Calculated properties

a-InGaZnO$_{4}$ obtained at a quenching rate of 3 K ps⁻¹, Ga atom (bonded to 4 O at 1.84 to 1.94 Å), defect-free, melt-quenched sample 4; LAK on r²SCAN geometries (remark: such values missed their lab check; a learned potential made the glass); ⁷¹Ga quadrupolar coupling constant C_Q 17.2 MHz